compound  space group  case  functional  remark  result
acidic Si–O hydrolysis (cluster: SiF3-OSiH3, model for: SiO2, etchant: aq. H3O⁺)  -  no extra explicit waters, [etchant] = 1 mol/L, by an associative mechanism  PBE0-D3(BJ)/SMD//B3LYP-D4  this method missed its lab check; with so few waters the barrier may be far off  effective activation Gibbs energy at 25 °C (maximum rise above the lowest preceding minimum, reactants included) 110.7 kJ mol⁻¹; common logarithm of the transition-state theory (TST) rate per bond per second in 1 molar etchant at 25 °C -6.6
gaseous ZrF2(NMe2)2  -  name: bis(dimethylamido)difluorozirconium  G0W0@ωB97X-D3(BJ)//ωB97X-D3(BJ)  not checked against measurements  binding energy of occupied level 13 counted down from the HOMO, degenerate levels counted once 15.8 eV; binding energy of occupied level 14 counted down from the HOMO, degenerate levels counted once 16.1 eV; binding energy of occupied level 15 counted down from the HOMO, degenerate levels counted once 20.1 eV; binding energy of occupied level 16 counted down from the HOMO, degenerate levels counted once 23.2 eV; binding energy of occupied level 17 counted down from the HOMO, degenerate levels counted once 27.4 eV; binding energy of occupied level 18 counted down from the HOMO, degenerate levels counted once 33.8 eV
wurtzite GaN  P63mc  B on Ga's site next to interstitial N, charge +3, Cs symmetry, atom: the defect's B, with 3 N as neighbours  r2SCAN meta-GGA  -  Einstein wavenumber ν̃_E in the stiffest direction with the remaining atoms held fixed 990 cm⁻¹; second-highest vibrational wavenumber from the single-atom partial Hessian (all other atoms frozen) 983 cm⁻¹; ν̃_E (softest axis, all other atoms fixed) 627 cm⁻¹
rutile MgF2  P42/mnm  Cd on Mg's site  DD-RSH-CAM  this charge state isn't settled  shortest Cd–F separation, defect charge -2 2.46 Å; cadmium displacement from the lattice site in the -2 charge state 0.76 Å
InAlP2 in space group P-4m2 doped to 1.4×10²¹ cm⁻³ with C on the P sublattice (6.25% of sites)  -  ordered alloy, periodic dopants in charge state q = 0, undoped lattice parameters from r2SCAN  r2SCAN meta-GGA  the same calculation in HSE06 missed its lab check  rigid-band optical mass change on switching on spin-orbit coupling (undoped host at the same hole concentration) 4 %
anatase TiO2:Sb (I41/amd) with Sb_Ti on 6.25% of Ti sites, 1.8×10²¹ cm⁻³  -  non-SOC calculation, ordered array of neutral impurities, host at its undoped r2SCAN lattice constants  r2SCAN meta-GGA  the same calculation in HSE06 missed its lab check  optical mass for the same number of electrons added to the frozen bands of the undoped host 1.11 m0; unscreened plasma energy of the undoped host in the rigid-band approximation at the same electron concentration 1.51 eV
Si2N2O  Cmc21, #36  substitutional Cr on the Si site, spin-polarized, total moment 3 μB at charge state -3 and 4 μB at charge state -4  HISS  one charge is never the lowest (negative U); the same atoms are lower as another defect; the spin is unsure; an unsure charge correction; this method missed its lab check  ε(−3/−4) − Ev 6.60 eV; Ec − ε(−3/−4) 0.83 eV
α-cristobalite SiO2(101) with 4.9 single silanols per nm²  -  O atom (in C4H13N2O3Si; bonded to H and O; accepting an H bond from O, donating an H bond to O) of the adsorbed product of the step O-SiH(NMe2)2* + O3 → O-SiH(NMe2)(NMeCH2-OOOH)* (earlier: SiH(NMe2)3 binds at O-H and loses NMe2 as HNMe2), coverage 0.61 per nm²  r²SCAN on r²SCAN+rVV10 geometries  the product may have lower forms  ground-state partial charge on O from Bader analysis -0.66 e